Computed values

Q: What does r2SCAN+D4 give for a neutral Hg-on-S antisite (Hg(S)) in Al₂HgS₄ (space group I4̄) (35-atom cell, from the pure elements) (remark: doubtful: it includes the strain energy of another functional's geometry)?
A: The formation energy E_f is 4.0 eV.